DFT results

At the HSEsol level, Pb incorporated on the Sb sublattice in Pd3 Pt4 Sb1 [C2/m, monoclinic] (1 in 4) (remark: doubtful: the k-mesh, or the interpolation on it, may be too coarse) shows a density of states within about 0.4 eV of the Fermi level of 0.677 states/eV per atom.